LDA on PBEsol geometries gives random substitution of aluminum by ruthenium in RuAl [Pm-3m] (12% of Al sites or 6.1 defects per 100 total sites, initial magnetic moments parallel) a mean size of an atom's magnetic moment of 0.05 μB and a largest size of an atom's magnetic moment of 1.19 μB.

PBEsol predicts that site-exchange disorder in Ni3Si [Pm-3m] (S = 0.74, where S = 1 is full order and S = 0 a random alloy, magnetic moments started ferromagnetic) has a mean size of an atom's magnetic moment of 0.02 μB and a largest size of an atom's magnetic moment of 0.37 μB.